Calculations on the (100) surface of Co2ZrSi2 in I4/mmm (7.4 Å film) with optB86b-vdW yield a work function of 4.68 eV.
With DFT (PBEsol), we obtain for a neutral Se vacancy in a sheet of TiSSe (36-atom cell) (remark: doubtful) a work function of 5.27 eV.
With LDA+SOC, we obtain for Mg3Au(0001) surface in #194 (17.2 Å thick film) a work function of 3.47 eV.
With DFT (PBE), we obtain for a neutral Ge vacancy in a sheet of GeSb2SeTe3 (28-atom cell) (remark: doubtful) a work function of 5.79 eV.
Calculations on a free-standing 2D crystal of NbSSe in #156 (3L) with DFT-LDA (remark: doubtful) yield a work function of 5.20 eV.
With WC, we obtain for the (010) surface of TiPdSi2 in Pmc21 (9.5 Å film) a work function of 4.60 eV.
With DFT (PBE), we obtain for HfTi2N3(10-10) surface in #164 (8.0 Å thick film) a work function of 4.07 eV.
With RPBE, we obtain for W2MoSi6(100) surface in #12 (3.9 Å thick film) a work function of 4.55 eV.
With DFT (PBEsol), we obtain for NiCu4Al5(010) surface in #8 (4.1 Å thick film) a work function of 4.58 eV.
Calculations on GeSiCSn(11-20) surface in #156 (5.6 Å thick film) with RPBE yield a work function of 4.77 eV.
With PBE+D3(BJ), we obtain for a free-standing 2D crystal of SbTaSe4 in #8 (thickness 1 layer) a work function of 5.36 eV.
With DFT (PBE), we obtain for PdNiGe2(100) surface in #31 (5.3 Å thick film) a work function of 4.34 eV.
With revPBE, we obtain for Cu2Sb(100) surface in #129 (8.1 Å thick film) a work function of 4.58 eV.
With DFT-LDA, we obtain for Zr3C2(0001) surface in #167 (8.0 Å thick film) a work function of 4.57 eV.
Calculations on a sheet of NbS2 in P63/mmc (2 layers) with LDA+SOC yield a work function of 6.35 eV.
With DFT (PBEsol), we obtain for the (11-20) surface of SrMn2P2 in P-3m1 (7.5 Å film) a work function of 3.34 eV.